First-principles data

When O₂S₃Sb₂Sr₂ (space group C2/m, No. 12) is calculated with r²SCAN, the atomic volume is 22 Å³/atom.
Experiment gives NbO4Y (C2/c) an optical gap of 4.3 eV (luminescence excitation spectrum). We ran mBJ on NbO₄Y (space group P2/c, No. 13) and found that its theoretical energy gap is 4.2 eV.